sudovikovite (PtSe2), Mg_{Pt} defect, 11.1% Mg-doped; rVV10; N(E) within ~0.4 eV of E_F: 0.333 states/eV per atom
Ti3TaMo8 (Immm), W_{Mo} defect (next to 4 Mo, 1 Ta and 3 Ti), 1 in every 24 substituted; GGA-PBEsol; N(E) within ~0.4 eV of E_F: 0.757 states/eV per atom
LaNiGeN (P4/nmm), (100) surface, 7.6 Å film; r²SCAN; N(E) within ~0.2 eV of E_F: 0.529 states/eV per atom
V3Al (Pm-3n), Mo substituting for Al, 1 in 8; r²SCAN+rVV10 (remark: doubtful: it includes the strain energy of another functional's geometry); substitution energy: 0.40 eV
LaRhGa(100) slab (P4/nmm), 6.4 Å thick film; GGA-PBEsol; N(E) within ~0.2 eV of E_F: 0.724 states/eV per atom
In6P4AsSb (P3m1), Ge_{As} defect, 1 in every 4 substituted; AM05 (remark: doubtful); total spin magnetic moment of the cell: 0.001 μB; largest local spin magnetic moment μ_spin: 0.000 μB
Ta3B2 (P4/mbm), Ti_{Ta} defect (12-fold site), 1 in every 18 substituted; r²SCAN; lattice parameter a: 6.169 Å; unit-cell edge length c: 3.284 Å; mean dopant-site bond length (CN = 12): 2.697 Å; change in average atomic volume: -0.532 %
Ga3Al2NP4(010) slab (Cm), 3.7 Å thick film; rMS-RPBEl; conduction band minimum below the vacuum level: 3.31 eV
Ti4CP2N (P-3m1), S substituting for P, 1 in 8; HSE12s; N(E) within ~0.4 eV of E_F: 0.289 states/eV per atom
Al5N2PSbAs (Cm); OFR2 (remark: doubtful: it includes the strain energy of another functional's geometry); E_form: -0.58 eV per atom
Ti6N (P-31m), C_{N} defect, 1 in every 4 substituted; GGA-PBEsol; substitution energy: 2.51 eV
MgIn2CuAl3Ge2 (Amm2); HSE12s; cell volume per atom: 18.9 Å3/atom